MS2 gives RbBaInP2 in P-4m2, No. 115 a calculated bandgap energy of 0.17 eV.

MACE-MPA-0 (machine-learned potential) gives Sn3Pb4Si3 in Cm (remark: without LO-TO splitting) a top zone-centre optical mode of 374 cm-1.

GFN1-xTB (tight binding) predicts that MoSSe in P-6m2, No. 187 (+6.75% shear strain between [11-20] and [1-100]) has a minimum optical phonon frequency ω_min at the Γ point (imaginary modes negative) of 17.34 cm-1.

DFT-LDA gives WMoSe3Te in P3m1, No. 156 (+2% biaxial strain in the (0001) plane, other dimensions held) (remark: doubtful: the gap is so narrow that the bands may be crossed or inverted) a calculated E_g (direct) of 0.579 eV.

DFT (PBEsol) predicts that V3GeN in Cmcm, No. 63 has a volume of 11.5 Å^3/atom.

rSCAN gives an atomically thin sheet of NiSBr a calculated bandgap energy of 0.00 eV.

PBE+U predicts that Rb2Co2As2O7 in Imm2, No. 44 has an E_f of -1.64 eV atom⁻¹.

r2SCAN meta-GGA predicts that CsCu2Br3 in Cmcm, No. 63 (-0.5% uniaxial strain along [010]) has an average electron effective mass of 0.35 m₀.